DFT results

At the ωB97X-D3(BJ) level, the product complex of the gas-phase ligand exchange Cu(dmap)2 + BCl3 → Cu(dmap)Cl + BCl2OCH(CH2N(CH3)2)(CH3) (doublet; dmap: 1-dimethylamino-2-propoxide) shows a Cu-O distance (bond that the reaction breaks) of 2.08 Å, a Cu-O Mayer bond order (bond that the reaction breaks) of 0.27, a B-Cl distance (bond that the reaction breaks) of 4.00 Å, a B-Cl Mayer bond order (bond that the reaction breaks) of 0.02, a Cu-Cl distance (bond that the reaction forms) of 2.20 Å and a Cu-Cl Mayer bond order (bond that the reaction forms) of 0.88.